r2SCAN gives the (1 1 2) surface plane of triclinic titanium tin oxide (TiSn₄O₁₀) in #2 (5 O termination above Ti₂Sn₈O₁₀) a height of occupied surface states above the valence-band maximum (VBM) of 0.34 eV, an offset of the empty surface band minimum below the bulk CBM of 0.33 eV and a directionally averaged tensile surface stress of 0.8 N/m.

HSE06 predicts that Mg incorporated on the Hf sublattice adjacent to F incorporated on the O sublattice in monoclinic hafnium zirconium oxide (HfZrO₄) in #7 (chemically ordered alloy) (remark: the host may rearrange around F_O–Mg_Hf(+1); the host may rearrange around Mg_Hf(0)) has a binding energy Eb (positive means attraction) for F(O) (q = +1) + Mg(Hf) (q = 0) -> (F(O)–Mg(Hf)) (q = +1) of 1.28 eV.

r2SCAN with HSE06 band edges predicts that Nb incorporated on the Zr sublattice in orthorhombic Zr₂WO₁₂P₂ (remark: further charges may be stable) has a number of unpaired spins in charge state +1 of 0.00 and a number of unpaired spins in charge state 0 of 1.

HSE06 predicts that the (1 0 1̄) surface plane of monoclinic barium carbide (BaC₂) in #15 (C termination above Ba, from the bulk band edges) has an electron affinity (EA) of 2.05 eV.

r2SCAN gives a random substitutional alloy of TiₓHf₁₋ₓO₂ (x = 0.95) in #61 an alloy mixing energy E_mix of 3.9 meV per atom, a regular solution parameter Ω of 0.247 eV per shared site, a mass per unit volume of 4.41 g/cm3 and a V/V_Vegard − 1 of 0.0 %.

r2SCAN with HSE06 band edges predicts that an O-site vacancy in YAB (YAl₃B₄O₁₂) (Wyckoff site 18f, x = 0.03, y = 0.82, z = 0.19) (remark: further charges may be stable) has a transition level ε(2+/0) measured from the VBM of 4.05 eV and a transition level ε(2+/0) measured down from the CBM of 3.32 eV.

HSE06 gives N incorporated on the O sublattice adjacent to Be incorporated on the Ga sublattice in β-Ga₂O₃ (remark: Be_Ga–N_O(+6) has rearranged away from the named sites; the host may rearrange around Be_Ga–N_O(+6); Be_Ga–N_O(+6) may not be converged; Be_Ga–N_O(+4) has rearranged away from the named sites; Be_Ga–N_O(+4) may not be converged; the host may rearrange around Be_Ga–N_O(+4)) a transition level ε(6+/4+) measured from the VBM of 0.51 eV and a transition level ε(6+/4+) measured down from the CBM of 3.67 eV.

r2SCAN gives the (1 1 0) surface plane of monoclinic rubidium copper chloride (RbCuCl₃) in #15 (RbCl termination above Rb, from the bulk band edges) an ionization energy of 5.79 eV.

r2SCAN+rVV10 with HSE06 band edges gives rhombohedral terbium rhodium iodide (Tb₇RhI₁₂) in #148 a p-type doping limit above the VBM of -1.04 eV and an n-type doping limit below the CBM of -0.18 eV.

r2SCAN predicts that the (1 0 0) surface plane of cubic SnGeF₆ in #225 (F termination above SnGeF₄) has an out-of-plane displacement of outer fluorine atoms (positive away from the slab centre) of -0.29 angstrom.

HSE06 gives Sr incorporated on the Hf sublattice adjacent to Ca incorporated on the Hf sublattice in baddeleyite-type HfO₂ (remark: the host may rearrange around Ca_Hf–Sr_Hf(-2); the host may rearrange around Ca_Hf(0)) a binding energy Eb (positive means attraction) for Ca(Hf) (q = 0) + Sr(Hf) (q = -2) -> (Ca(Hf)–Sr(Hf)) (q = -2) of 1.17 eV.

r2SCAN with HSE06 band edges gives a H interstitial defect in rock-salt CaO in #225 a transition level ε(+/-) measured from the VBM of 3.64 eV and a transition level ε(+/-) measured down from the CBM of 1.67 eV.

r2SCAN gives the (1 0 2̄) surface plane of monoclinic Na₂Si₂O₅ in #14 (O termination above O and Si) an out-of-plane displacement of outer oxygen atoms (positive away from the slab centre) of -0.10 angstrom.

r2SCAN gives the (0001) surface plane of hexagonal Y-Sn compound Y₅Sn₃ in #193 (Y₃Sn₃ termination above 2 Y) a workfunction of 4.01 eV.

r2SCAN+rVV10 with HSE06 band edges predicts that Al on Zn's site in Cu2ZnGeTe4 in I-4 (in the growth that favours it most) (remark: further charges may be stable) has a formation energy in the +1 charge state with the Fermi level at the valence band maximum of 0.05 eV.

r2SCAN+rVV10 predicts that the (210) surface of rock-salt PbSe in Fm-3m (ending in PbSe over PbSe) has a surface energy of 0.45 J/m².

r2SCAN gives the (101̄0) surface plane of hexagonal Y-Ni-Al compound Y₁₀NiAl₃ in #194 (a half-occupied layer of Y termination above Y) an out-of-plane displacement of outer yttrium atoms (positive away from the slab centre) of -0.01 angstrom.

r2SCAN with HSE06 band edges gives Sm incorporated on the Sr sublattice in monazite-type SrSeO₄ (μi fixed by the host's decomposition phases) a formation energy for EF in the middle of the band gap of 0.45 eV.

r2SCAN gives the (10-11) surface of Co2Ir3 in R-3m (ending in half a plane of Ir over Ir and Co) a workfunction of 4.95 eV.

r2SCAN with HSE06 band edges gives a Cu interstitial in sulvanite (VCu₃S₄) a transition level ε(+/0) measured from the VBM of 1.40 eV and a transition level ε(+/0) measured down from the CBM of 0.64 eV.

r2SCAN predicts that the (0 0 1) surface plane of tetragonal strontium platinum germanide (SrPt₂Ge₂) in #129 (Ge termination above 2 Pt) has a workfunction of 4.66 eV.

r2SCAN+rVV10 gives rhombohedral Zn₄TeSe₃ in #160 a minimum Zn–Se interatomic distance of 2.43 angstrom and a minimum Zn–Te interatomic distance of 2.56 angstrom.

r2SCAN+rVV10 with HSE06 band edges predicts that Zr incorporated on the Bi sublattice in monoclinic bismuth telluride (Bi₂Te₃) in #12 (Wyckoff 4i, x = 0.23, y = 0, z = 0.69, growth conditions giving the defect its lowest formation energy) has a formation energy for EF in the middle of the band gap of 0.45 eV.

r2SCAN+rVV10 predicts that the (0001) surface of NaDySe2 in R-3m (ending in half a plane of Na over Se) has a surface energy of 0.61 J/m².

r2SCAN on a learned potential's paths gives Al migration by the interstitial mechanism in Ti3AlC2 in P63/mmc (path: the easiest) a migration energy ΔEm of 0.20 eV.

HSE06 predicts that the (1 3 0) surface plane of orthorhombic hafnium selenide (HfSe₃) in #63 (Se termination above Se and HfSe, from the bulk band edges) has an electron affinity (EA) of 4.73 eV.

r2SCAN+rVV10 with HSE06 band edges gives interstitial Br in K2SeBr6 in P4/mnc (in equilibrium with the phases into which the crystal would decompose) a formation energy in the +1 charge state with the Fermi level at the valence band maximum of 0.28 eV, a formation energy in the 0 charge state with the Fermi level at the valence band maximum of 1.85 eV and a formation energy in the -1 charge state with the Fermi level at the valence band maximum of 3.85 eV.

r2SCAN+rVV10 predicts that the (0001) surface plane of rhombohedral MnPSe₃ in #148 (3 Se termination above P) has a surface energy of 0.14 J/m².

PBE0 predicts that an O-site vacancy in zincite (ZnO) has a metastable transition level ε(2+/+) measured from the VBM of 2.27 eV and a metastable transition level ε(+/0) measured from the VBM of 1.73 eV.

r2SCAN gives electron self-trapping in orthorhombic Ba₂YC₂O₆F₃ in #60 a polaron self-trapping energy of 1.87 eV, an energy level below the conduction band minimum of 4.50 eV, a lattice distortion energy of 2.63 eV and an activation energy for hopping of 1.03 eV.

r2SCAN with HSE06 band edges predicts that vanadium incorporated on the Mg sublattice in monoclinic Mg₆Se₅S in #12 (Wyckoff 4i, at 0.26 0 0.75 in direct coordinates) has a luminescence band width at 300 K for capture of an electron by the defect with charge +1 of 0.36 eV.

DD-RSH-CAM gives interstitial H in MgZnO2 in R-3m a transition level ε(+/-) measured from the VBM of 5.43 eV and a transition level ε(+/-) measured down from the CBM of 0.62 eV.